| crystal | space group | system | method | remark | result |
|---|---|---|---|---|---|
| copper scandium oxide | C2/m | - | r²SCAN | - | mean lattice thermal conductivity at 300 K 29.19 W/(m K); mean lattice thermal conductivity at 300 K with a single isotope of each element 29.80 W/(m K) |
| Mg2Hg4Se5Te | P3m1 | on the lattice of Mg2Cd4Se5Te | GGA-PBEsol | without LO-TO splitting | highest zone-center phonon frequency 285 cm⁻¹ |
| Al6P5As | C222 | at 3 GPa | r²SCAN | - | lowest optical phonon at the zone centre (negative if imaginary) 117.7 cm⁻¹; mean lattice thermal conductivity at 300 K 52.61 W/(m K); mean lattice thermal conductivity at 300 K with a single isotope of each element 52.61 W/(m K) |
| HgMg3Se3Te | P3m1 | under biaxial strain of -2.4% in the (11-20) plane | r²SCAN | - | lowest optical phonon at the zone centre (negative if imaginary) 21.43 cm⁻¹ |
| InAu2Sb | R-3m | +0.8% axial strain in the [1-100] direction | PET-OMat-S (machine-learned potential) | doubtful: it relaxed to a cell whose proportions differ from the given one's by over 8% | energy relative to the unstrained cell -0.023 meV/atom; uniaxial stress, positive in tension -0.034 GPa |
| Pb3P4 | P-43m | - | r²SCAN | doubtful: two programs disagree under PBEsol | Poisson's ratio (Hill average) 0.255 |
| Mg3Cd3SeTe5 | P3m1 | - | GGA-PBEsol | without LO-TO splitting | highest zone-center phonon frequency 273 cm⁻¹ |
| AlBN2 | Pmn21 | at 16 GPa | GGA-PBEsol | - | volume 7.6 Å³ per atom |
| CsNa2Au3Bi2 | R-3m | - | optPBE-vdW | doubtful: it relaxed to a cell whose proportions differ from the given one's by over 8% | elastic constant C13 16.51 GPa; elastic constant C33 16.99 GPa; elastic constant C44 18.41 GPa; Poisson's ratio (Hill average) 0.295; longitudinal speed of sound in a polycrystal 1.981 km/s; transverse speed of sound in a polycrystal 1.067 km/s |
| Ca3La3AlGa2Si3 | C2 | - | PET-OMat-S (machine-learned potential) | - | formation energy -0.58 eV per atom |
| LiMgH3 | R3c | +1.5% [11-20]/[1-100] shear strain | HSE06+BSE | - | refractive index at 589 nm with excitons 2.219 |
| BaMg2Sb2 | Fddd | - | GGA-PBEsol | - | shear modulus (Hill average) 17.07 GPa; Young's modulus (Hill average) 44.48 GPa; Poisson's ratio (Hill average) 0.303; longitudinal speed of sound in a polycrystal 3.707 km/s; transverse speed of sound in a polycrystal 1.972 km/s |
| BaCo2Si2 | I4/mmm | - | TM | - | formation energy -0.48 eV per atom |
| Hg4Te3Se | P-43m | - | PET-OMat-S (machine-learned potential) | - | bulk modulus 35 GPa |
| zirconium orthogermanate | I4_1/a | at 10 GPa | HSE06@PBE | - | theoretical smallest direct gap 6.314 eV |
| Mg3ZnO4 | Pmmm | at 16 GPa | HSE06+BSE | - | refractive index at 589 nm with excitons 1.869 |
| CsIn4I5 | I4/m | - | GGA-PBEsol | - | elastic constant C44 0.03 GPa |
| silver aluminum ditelluride | P3m1 | - | AM05 | - | lowest optical phonon at the zone centre (negative if imaginary) 57.91 cm⁻¹ |
| Ca2SCl2 | R-3m | - | HSE06+D3(BJ) | - | theoretical smallest direct gap 5.444 eV |
| In7AlSb8 | R3m | - | GGA-PBEsol | - | volume 33.9 Å³ per atom |
| AgAuZnSiSe4 | I-4 | - | r²SCAN | without LO-TO splitting | highest zone-center phonon frequency 400 cm⁻¹ |
| Rb2MgI4 | I4/mmm | - | r²SCAN | doubtful | mean electron effective mass 0.68 electron masses |
| MgZn2-type Na2K | - | - | GGA-PBEsol | - | lowest optical phonon at the zone centre (negative if imaginary) 44.69 cm⁻¹ |
| CaBiBO4 | C2/m | - | r²SCAN | - | volume 13.5 Å³ per atom |